Computed values

1. Ga3P2As in P3m1, under biaxial strain of +3% in the (0001) plane: GFN1-xTB (tight binding) strain energy per atom 16.58 meV/atom, average in-plane normal stress (+ tensile, − compressive) 3.691 GPa
2. Al4Ru2Ti3Sc3 in I4/mmm, under +6.75% shear between [100] and [001]: PET-MAD-S 1.6 (machine-learned potential) strain energy per atom 19.78 meV/atom, σ_shear 5.705 GPa
3. Au2BaP4 in Fddd, +2% biaxial strain parallel to (010), zero out-of-plane strain: N12 strain energy per atom 4.907 meV/atom, average in-plane normal stress (+ tensile, − compressive) 1.856 GPa
4. Rb2PtSe2 in Immm, +3.6% biaxial strain in the (100) plane, other dimensions held: DFT (r2SCAN) strain energy per atom 13.85 meV/atom, average in-plane normal stress (+ tensile, − compressive) 1.906 GPa